Cu3 Pt1 Zn1 [C2/c, No. 15] was studied in PBEsol, where its density of states within about 0.2 eV of the Fermi level equals 0.316 states/eV per atom, its shear modulus (Hill average) equals 47.29 GPa, its Young's modulus (Hill average) equals 130.3 GPa, its Poisson's ratio (Hill average) equals 0.378, its longitudinal speed of sound in a polycrystal equals 4.492 km/s and its transverse speed of sound in a polycrystal equals 1.989 km/s. Au1 Ca1 P1 [I-4m2, No. 119] was studied in PBEsol, where its formation energy equals -0.8 eV/atom. V5Mo2 [I4/mmm] was studied in PET-OMat-S (machine-learned potential), where its volume equals 14 Å³/atom. Ti5RuFe4 [P4/mmm] (+0.8% uniaxial strain along [110]) was studied in BEEF-vdW, where its volume equals 13 Å³/atom.